Calculated properties

Sn2CaS5 [Pmmn, orthorhombic], 2D sheet, 3-layer / GW (G₀W₀@PBEsol) / calculated band gap: 2.70 eV
GaIn6YN8 [P-42m, tetragonal], neutral point defect Li_i, relative to the pure elements, supercell of 32 atoms / HSE06 (remark: doubtful: it includes the strain energy of another functional's geometry) / energy of formation: 0.16 eV
CoNi2Al2, (10-11) film, about 9 Å thick (on the ordered crystal's own axes), with In for the outermost Al / HSE06 (remark: doubtful) / E_vac − EF: 3.99 eV
PdLiH (110) [P4/mmm, tetragonal], 3.9-Å-thick slab / WC (remark: doubtful: it includes the strain energy of another functional's geometry) / surface energy γ: 1.21 J m⁻²
In3Ga2P5 [Imm2] / r2SCAN / hole effective mass mh* harmonically averaged over directions: 0.204 m_0
Sc8AgGa2 [C2/m], neutral Sc vacancy (10-fold site), 33-atom cell / HSE06 / mean density of states in a window of roughly ±0.4 eV centred on EF: 0.783 states/eV per atom
AgCrTi2 [P4/mmm, tetragonal] / PET-OMat-S (machine-learned potential) / E_f: -0.04 eV per atom
Mo2VCsO8, film, in (10-10) orientation,, ≈15 Å thick, Mo → W substitution at the outermost Mo sites / HSE06 / ionisation energy: 4.86 eV
CuLa2LiO2S2 [P-4m2, tetragonal] / r2SCAN / lattice parameter along the a axis: 3.995 Å / cell parameter along the c axis: 8.557 Å
Sn2GeSi [P-3m1, trigonal], neutral point defect Ge_Sn (next to 1 Ge and 3 Sn), relative to the pure elements, supercell of 32 atoms / LDA (remark: doubtful: it includes the strain energy of another functional's geometry) / energy of formation: -0.10 eV
Zn2GeSiN4 [I-4], Sn substituting for Ge, 1 in 4 / HSE06 / calculated largest energy gap near the Fermi level: 3.628 eV / calculated E_LUMO − E_HOMO: 3.628 eV
AgCu2Al4 [R-3m], (10-11) surface, 12.0 Å film / HSE06 (remark: doubtful: it includes the strain energy of another functional's geometry) / surface energy γ: 1.11 J m⁻²
AlMoSr2O6 [Fm-3m, cubic], neutral point defect Al_Mo, supercell of 40 atoms / HSE12 / net spin magnetization integrated over the cell: 0.502 μB / max. atomic spin moment ms: 0.122 μB
SrPdF6 [R-3m], (11-20) surface, 7.3 Å film / HSE06 / average distance from each atom to its closest neighbor: 1.983 Å / slab thickness d between the centres of the outermost atoms: 6.325 Å / closest atom–atom distance: 1.881 Å
Mo2WTaN4 [C2, monoclinic], neutral point defect Va_Mo (site 2 of 2), relative to the pure elements, supercell of 24 atoms / mBEEF (remark: doubtful: it includes the strain energy of another functional's geometry) / energy of formation: -1.67 eV
Fe3As (0001) [P63/mmc, hexagonal], 10.5-Å-thick slab / HSE03 / calculated band gap: 0.00 eV
Ga6In3TlMg6 [C2, monoclinic] / MACE-MPA-0 (machine-learned potential) / volume: 21.7 Å3/atom
GaFeHf4 (101) [P4/mcc, tetragonal], 8.3-Å-thick slab / MS1 (remark: doubtful: it includes the strain energy of another functional's geometry) / surface energy γ: 1.98 J m⁻²
HgTi (110) [P4/mmm, tetragonal], 12.7-Å-thick slab / PET-OMat-S (machine-learned potential) / surface energy γ: 1.13 J m⁻²
Sr2Pd3InGe4 [P-4m2], neutral Sr vacancy, 30-atom cell / HSE06 / mean density of states in a window of roughly ±0.4 eV centred on EF: 0.380 states/eV per atom
Cs2AsPS6 [Imm2] / MS1 / volume: 34.5 Å3/atom
U4B3C5 [Pmm2, orthorhombic] / r2SCAN / volume: 11.6 Å3/atom
MoCs2OF5, film, in (100) orientation,, thickness ≈ 10 Å, indexed as {110} in the underlying cubic cell, Br substituted for the outermost F / HSE06 / magnetic moment: 0.11 μB/atom
Pd6HfSc [P4/mmm, tetragonal], point defect Ni_Pd (next to 4 Hf and 8 Pd), on 1 of 24 sublattice sites / MACE-MPA-0 (machine-learned potential) / substitution energy E_sub: 0.62 eV
IrScO4 (001) [P21/c, monoclinic], 3.5-Å-thick slab / WC / ionisation energy: 6.09 eV
Cd2Ca4AsPSb2 [Cm, monoclinic] / PBEsol / strong-absorption onset (α = 10 μm⁻¹): 1.598 eV / R(589 nm): 43.93 % / optical constant n at 589 nm: 4.607 / optical extinction coefficient at a wavelength of 589 nm: 1.194 / optical constant n at 193 nm: 1.091 / optical extinction coefficient at a wavelength of 193 nm: 1.848
MgCN2 (magnesium cyanamide) [R-3m, rhombohedral], (11-20) facet, 4.9-Å-thick slab / HSE06 / surface energy γ: 0.73 J m⁻²
ZrYPSe (11-20) [R3m, rhombohedral], 7.5-Å-thick slab / PBEsol / E_vac − EF: 3.34 eV
YRu2CP [Cmcm], (100) surface, 7.5 Å film / HSE06 / E_vac − EF: 4.04 eV
AuRhNb6 [Pm-3, cubic], neutral point defect Va_Au, relative to the pure elements, supercell of 32 atoms / r2SCAN / energy of formation: 3.68 eV
Zn9Mg2Ca (100) [C2/m, monoclinic], 4.2-Å-thick slab / BEEF-vdW (remark: doubtful: it includes the strain energy of another functional's geometry) / surface energy γ: 0.82 J m⁻²
Mg3CaO4 [Pmmm, orthorhombic], point defect F_O (site 2 of 3), on 1 of 16 sublattice sites / PBEsol / calculated largest energy gap near the Fermi level: 3.504 eV / calculated E_LUMO − E_HOMO: 0.000 eV